Simulation summary

revTPSS gives In2AlP2Sb in I-4m2, tetragonal a conduction-band effective mass of 0.07 m0.